Simulation summary

GaInTe2 (I4/mcm), +3.6% equibiaxial strain in (001)
functional: DFT-PBE
min. optical phonon freq. at Γ (imag. as negative): -30.89 1/cm

Ge3Si (P-4m2), -1.5% strain applied along the [100] axis
functional: Tersoff (force field)
min. optical phonon freq. at Γ (imag. as negative): 169.9 1/cm

tetragonal perovskite O3PbTi, +1.5% equibiaxial strain in (100)
functional: DFT-PBEsol
min. optical phonon freq. at Γ (imag. as negative): 86.05 1/cm

Na2MgF4 (I4/mmm)
functional: PBE+D3(BJ)
min. optical phonon freq. at Γ (imag. as negative): -43.63 1/cm
relative permittivity εr (electronic contribution, averaged over directions): 1.883
n∞ (orientational average): 1.372
signed birefringence (nε − nω): -0.011

PbSiSn2 (P-4m2)
functional: DFT-PBEsol
min. optical phonon freq. at Γ (imag. as negative): 32.67 1/cm

CuO2Sn, nanosheet
functional: DFT-r2SCAN
min. optical phonon freq. at Γ (imag. as negative): 159.3 1/cm

As5GaIn4 (R3m)
functional: PET-MAD-S 1.6 (machine-learned potential)
min. optical phonon freq. at Γ (imag. as negative): 32.23 1/cm

ZB AsGa, uniaxially strained by +2% along [111], zero transverse strain
functional: MACE-MPA-0 (machine-learned potential)
min. optical phonon freq. at Γ (imag. as negative): 238.4 1/cm